{"compound": "VPt", "space_group": "P4/mmm", "system": "+4.5% biaxial strain in the (100) plane", "method": "r²SCAN", "remark": "without LO-TO splitting", "highest Γ-point phonon frequency [cm⁻¹]": 169}
{"compound": "Cu₃Ru", "space_group": "P-6m2", "method": "GGA-PBEsol", "remark": "without LO-TO splitting", "highest Γ-point phonon frequency [cm⁻¹]": 257}
{"compound": "YOF", "space_group": "F-43m", "system": "constrained to the LaOF lattice", "method": "r²SCAN", "remark": "without LO-TO splitting", "highest Γ-point phonon frequency [cm⁻¹]": 320}
{"compound": "SbPSe", "space_group": "Immm", "method": "r²SCAN", "remark": "without LO-TO splitting", "highest Γ-point phonon frequency [cm⁻¹]": 532}
{"compound": "Hf₂Ge", "space_group": "I4/mcm", "method": "rev-vdW-DF2", "remark": "without LO-TO splitting", "highest Γ-point phonon frequency [cm⁻¹]": 246}
{"compound": "TiTa2Si2C5", "space_group": "P3m1", "method": "HSEsol", "remark": "without LO-TO splitting", "highest Γ-point phonon frequency [cm⁻¹]": 826}
{"compound": "ordered Ga₀.₇₅Al₀.₂₅P₀.₂₅As₀.₇₅", "space_group": "P3m1", "method": "PET-OMat-S+D3(BJ) (machine-learned potential)", "remark": "without LO-TO splitting", "highest Γ-point phonon frequency [cm⁻¹]": 377}
{"compound": "RuLiF₆", "space_group": "R-3", "method": "GGA-PBEsol", "remark": "without LO-TO splitting", "highest Γ-point phonon frequency [cm⁻¹]": 654}